DFT results

r2SCAN+rVV10 predicts that Na₂CaMgBi₂ [Pmc2₁] has an electron occupation of the 6s subshell per bismuth atom of 1.8, a band center ε_6s − E_VBM of occupied Bi states of -10.32 eV, an electron occupation of the 6p subshell per bismuth atom of 4.8 and a band center ε_6p − E_VBM of occupied Bi states of -1.71 eV.

r2SCAN+rVV10 predicts that Rb4PaNp3S8 [R-3m] has an electron occupation of the 5f subshell per neptunium atom of 4.2, a normalized first moment of the occupied Np 5f projected density of states about E_F of -1.27 eV, an electron occupation of the 3p subshell per sulfur atom of 4.7 and a normalized first moment of the occupied S 3p projected density of states about E_F of -4.01 eV.

r2SCAN+U gives K2YPuO6 [Fm-3m] an electron occupation of the 3p subshell per potassium atom of 6.0, a band center ε_3p − E_VBM of occupied K states of -11.49 eV, an electron occupation of the 4d subshell per yttrium atom of 1.2, a band center ε_4d − E_VBM of occupied Y states of -2.30 eV, an electron occupation of the 6d subshell per plutonium atom of 1.7 and a band center ε_6d − E_VBM of occupied Pu states of -2.88 eV.

r2SCAN+rVV10 gives SnBi₃ [R3̄m] an electron occupation of the 6p subshell per bismuth atom of 3.1 and a normalized first moment of the occupied Bi 6p projected density of states about E_F of -2.55 eV.

r2SCAN gives La₄RhZn [F4̄3m] an electron occupation of the 3d subshell per zinc atom of 10 and a normalized first moment of the occupied Zn 3d projected density of states about E_F of -6.90 eV.

r2SCAN predicts that Ga3Sn4 [C2/m] has an electron occupation of the 5p subshell per tin atom of 2.3 and a normalized first moment of the occupied Sn 5p projected density of states about E_F of -3.05 eV.

r2SCAN gives HfTaSn [I4/mmm] an electron occupation of the 5d subshell per hafnium atom of 3.1, a normalized first moment of the occupied Hf 5d projected density of states about E_F of -1.96 eV, an electron occupation of the 5d subshell per tantalum atom of 4.1, a normalized first moment of the occupied Ta 5d projected density of states about E_F of -1.92 eV, an electron occupation of the 5s subshell per tin atom of 1.2 and a normalized first moment of the occupied Sn 5s projected density of states about E_F of -8.34 eV.

r2SCAN predicts that Ti₂Pt₉Ge [P4/mmm] has an electron occupation of the 3d subshell per titanium atom of 2.7, a normalized first moment of the occupied Ti 3d projected density of states about E_F of -3.52 eV, an electron occupation of the 5d subshell per platinum atom of 9.0, a normalized first moment of the occupied Pt 5d projected density of states about E_F of -4.00 eV, an electron occupation of the 4s subshell per germanium atom of 1.6 and a normalized first moment of the occupied Ge 4s projected density of states about E_F of -9.40 eV.